{"formula": "NbLuO2Se2", "sg": "P-4m2, #115", "case": "at 4 GPa", "xc": "DFT-LDA", "theoretical E_gap [eV]": 0.00}
{"formula": "ZrAl4C4", "sg": "P-3m1, #164", "xc": "GGA-PBE", "density of states within about 0.4 eV of the Fermi energy [states/eV per atom]": 0.120}
{"formula": "Ir3RhO8", "sg": "P2/m, #10", "xc": "GGA-PBE", "volume per atom [Å3/atom]": 10.8}
{"formula": "B4SbP3", "sg": "P-43m, #215", "xc": "GGA-PBE", "theoretical min. direct gap [eV]": 0.919}
{"formula": "ordered Ge0.125Si0.875C", "sg": "P3m1, #156", "xc": "PET-OMat-S (machine-learned potential)", "GH [GPa]": 177.7, "Hill-averaged Young's modulus [GPa]": 412.7, "elastic modulus C11 [GPa]": 461.0, "elastic modulus C12 [GPa]": 98.81, "elastic modulus C13 [GPa]": 50.20, "elastic modulus C33 [GPa]": 507.3}
{"formula": "HfSrSb2Se2", "sg": "P4mm, #99", "xc": "PET-OMat-S (machine-learned potential)", "volume per atom [Å3/atom]": 26.3}
{"formula": "ScYO3", "sg": "P63/mmc, #194", "xc": "GGA-PBE", "volume per atom [Å3/atom]": 13.7}
{"formula": "TiNbRu2", "sg": "P4/mmm", "xc": "PET-OMat-S (machine-learned potential)", "elastic modulus C44 [GPa]": 83.64}